First-principles data

Compound & Space group & Case & Theory & Remark & Result & experimental value \\
\hline
Bi3Cs3Se5S & Cm, monoclinic & - & PBEsol & doubtful & mean clamped-ion dielectric constant 9.044; mean long-wavelength refractive index 3.007 & - \\
Ag2RbCsS2 & P4mm, tetragonal & - & PBEsol+D4 & doubtful & mean clamped-ion dielectric constant 6.096; mean long-wavelength refractive index 2.469 & - \\
InAgCsFrCl6 & F-43m, cubic & - & PBEsol & doubtful & mean clamped-ion dielectric constant 4.053; mean long-wavelength refractive index 2.013 & - \\
Sc5Y3Sr4O16 & Pm, monoclinic & - & r²SCAN & - & mean clamped-ion dielectric constant 4.065; mean long-wavelength refractive index 2.016 & - \\
CaSn2Se3 & Immm & +0.75% shear strain between [001] and [010] & PBEsol & doubtful & mean clamped-ion dielectric constant 19.62; mean long-wavelength refractive index 4.430 & - \\
Cs3Fr2HBr4 & Cm, monoclinic & - & r²SCAN & - & mean clamped-ion dielectric constant 2.547; mean long-wavelength refractive index 1.596 & - \\
AlCd2LiS4 & I-42m, tetragonal & - & AK13 & - & mean clamped-ion dielectric constant 4.058; mean long-wavelength refractive index 2.014; birefringence (ne − no) 0.016 & - \\
ZnLuPO & R-3m, rhombohedral & -0.8% uniaxial strain along [1-100] & PBEsol & doubtful & mean clamped-ion dielectric constant 8.851; mean long-wavelength refractive index 2.975 & - \\
Ti3GeN4O2 & P1, triclinic & - & r²SCAN & - & mean clamped-ion dielectric constant 5.078; mean long-wavelength refractive index 2.253 & - \\
K3Ag3P2 & R-3m & - & GAM & - & mean clamped-ion dielectric constant 6.541; mean long-wavelength refractive index 2.558 & - \\
Y2MgSiO6 & I4/m, tetragonal & on the lattice of MgLa2SiO6 & r²SCAN+D3(BJ)-ATM & - & mean clamped-ion dielectric constant 4.019; mean long-wavelength refractive index 2.005; birefringence (ne − no) 0.100 & - \\
KBr & Cmcm & - & r²SCAN & - & mean clamped-ion dielectric constant 2.107; mean long-wavelength refractive index 1.452 & KBr (Fm-3m): refractive index = 1.537 (at 2700 nm); KBr (rock-salt, Fm-3m): electronic permittivity = 2.33 (square of optical refractive index) \\
Cu2BeCl4 & I-42m, tetragonal & - & LDA & - & mean clamped-ion dielectric constant 3.805; mean long-wavelength refractive index 1.951; birefringence (ne − no) -0.019 & - \\
Hg3CdH4Br4 & P1, triclinic & - & PBEsol & - & mean clamped-ion dielectric constant 3.834; mean long-wavelength refractive index 1.958 & - \\
IrBaCsH6 & F-43m, cubic & - & AK13 & - & mean clamped-ion dielectric constant 2.949; mean long-wavelength refractive index 1.717; birefringence (ne − no) 0.000 & - \\
Hg3PbSe4 & P-43m & - & GAM & doubtful & mean clamped-ion dielectric constant 10.37; mean long-wavelength refractive index 3.220 & - \\
Sr2CdH6 & Fm-3m & on the lattice of Ba2CdH6 & PBEsol & doubtful & mean clamped-ion dielectric constant 5.626; mean long-wavelength refractive index 2.372 & - \\
Ca3PI3 & Pmm2, orthorhombic & - & PBEsol & - & mean clamped-ion dielectric constant 4.375; mean long-wavelength refractive index 2.092 & - \\
ZnZrF6 (zinc fluorozirconate) & R-3, rhombohedral & -0.8% uniaxial strain along [0001] & PBEsol & - & mean clamped-ion dielectric constant 2.233; mean long-wavelength refractive index 1.494; birefringence (ne − no) -0.003 & - \\
Ag2BeGeS4 & I-42m, tetragonal & - & PBEsol & doubtful & mean clamped-ion dielectric constant 8.027; mean long-wavelength refractive index 2.833 & - \\
GaCd2CuS4 & I-4, tetragonal & - & PBEsol & doubtful & mean clamped-ion dielectric constant 7.955; mean long-wavelength refractive index 2.821 & - \\
Ba5Au2O8 & I4/mmm & - & PBEsol & doubtful & mean clamped-ion dielectric constant 4.982; mean long-wavelength refractive index 2.232 & - \\
CaSr5GeO8 & Immm, orthorhombic & - & r²SCAN+D3(BJ)-ATM & - & mean clamped-ion dielectric constant 3.419; mean long-wavelength refractive index 1.849 & - \\
WCdBa2O6 & I4/m, tetragonal & - & PBEsol & - & mean clamped-ion dielectric constant 4.925; mean long-wavelength refractive index 2.219; birefringence (ne − no) 0.011 & - \\
InCl (indium monochloride) & Cmcm, orthorhombic & +1.5% biaxial strain in the (001) plane & PBEsol & doubtful & mean clamped-ion dielectric constant 7.150; mean long-wavelength refractive index 2.674 & - \\
BeBaPH & P3m1, trigonal & - & r²SCAN & - & mean clamped-ion dielectric constant 7.957; mean long-wavelength refractive index 2.821 & - \\
BaMgS2O8 & R-3 & +2.4% biaxial strain in the (10-10) plane, other dimensions held & r²SCAN+D3(BJ)-ATM & - & mean clamped-ion dielectric constant 2.575; mean long-wavelength refractive index 1.605 & - \\
Mg3NSb & Pm-3m & at 10 GPa & PBEsol & doubtful & mean clamped-ion dielectric constant 15.44; mean long-wavelength refractive index 3.929 & - \\
AuScO2 & R-3m & - & PBEsol & - & mean clamped-ion dielectric constant 7.726; mean long-wavelength refractive index 2.780 & - \\
TlMgCsF4 & I4mm, tetragonal & - & AK13 & - & mean clamped-ion dielectric constant 2.419; mean long-wavelength refractive index 1.555; birefringence (ne − no) -0.044 & - \\
ordered Hg0.25Mg0.75Se & Amm2, orthorhombic & - & LDA & doubtful & mean clamped-ion dielectric constant 6.311; mean long-wavelength refractive index 2.512 & - \\
AgNaC2 & P4/mmm, tetragonal & - & r²SCAN & - & mean clamped-ion dielectric constant 3.882; mean long-wavelength refractive index 1.970 & - \\